[HSE] In3Al4P4As3 (R3m), at 3 GPa (remark: without LO-TO splitting): highest-frequency Γ mode without LO–TO splitting = 475 1/cm
[r²SCAN] CsRb₂LiF₄ (Imm2, orthorhombic): theoretical min. direct gap = 5.857 eV
[PET-OMAD-S (machine-learned potential)] Zr2Nb2Pd (I4/mmm): minimum optical phonon frequency ω_min at the Γ point (imaginary modes negative) = 87.27 1/cm
[r²SCAN] Cd₄Mg₂Se₅Te (Cm, monoclinic): V/N = 29.1 Å3/atom
[GGA-PBEsol] RuAl7 (P4/mmm): minimum optical phonon frequency ω_min at the Γ point (imaginary modes negative) = 91.09 1/cm, basal-plane ρ_e-ph at 300 K = 11.10 μΩ-cm, 300 K lattice-scattering resistivity along c = 17.59 μΩ-cm, EPC constant λ = 0.543, average distance an electron travels between collisions at 300 K = 7.740 nm
[GGA-PBEsol] Ti₃RhZn₂ (P4mm, tetragonal): bulk modulus = 143 GPa
[HSE06+BSE] double perovskite NaBa₂O₆I: binding energy of the lowest zero-momentum exciton = 1.116 eV, n(589 nm) with excitonic effects = 1.914
[r²SCAN+rVV10] Ge₂S₃ (R3̄, rhombohedral) (remark: doubtful: two programs disagree under rVV10): c-axis length = 19.85 Å